Calculated properties

Calculations on one Cu adatom on Cu(100) with substitutional Ir at x = 0.25 in the first atomic layer with RPBE (remark: not checked against measurements; the adatom is partly embedded, or the surface buckles under it; probably depends on the cell's size; the added element's arrangement is assumed) yield an Ea (exchange mechanism, adatom with surface atom) of 0.559 eV.
With PBEsol, we obtain for an isolated Cu adatom on W(110) whose top layer contains Bi at a fraction of 1/4 (remark: not checked against measurements; the adatom is metastable, as it's lower once it enters or rearranges the surface; probably depends on the cell's size; the added element's arrangement is assumed) an Ea (exchange mechanism, adatom with surface atom) of 0.970 eV.
With RPBE, we obtain for an isolated Mo adatom on Co(0001) whose top layer contains Al at a fraction of 1/4 (remark: not checked against measurements; the added element's arrangement is assumed) an Ea (exchange mechanism, adatom with surface atom) of 1.408 eV.